AlP (F-43m) with Ge replacing 3.12% of the P atoms (7.6×10²⁰ cm⁻³), periodic dopant array, charge state q = 0, cell fixed to the undoped r2SCAN lattice, local symmetry -43m, no SOC; HSE06 on r2SCAN geometries (remark: not checked against measurements; another form is close in energy, and other methods may prefer it; its carriers are neither clearly free nor bound; the valence band edge is ill-defined); mean energy of the majority-spin Ge p level in the valence band (above the valence band edge): -0.29 eV; bottom of the majority-spin Ge p level in the valence band (above the valence band edge): -0.29 eV; top of the majority-spin Ge p level in the valence band (above the valence band edge): -0.29 eV; filling of the majority-spin Ge p level in the valence band: 100 %; share on Ge of the majority-spin Ge p level in the valence band: 33 %